* atomic S adsorbed on bare Ir(111), coverage 0.98 per nm²: r2SCAN+rVV10 minimum S-Ir distance between adsorbate S and surface Ir 2.29 Å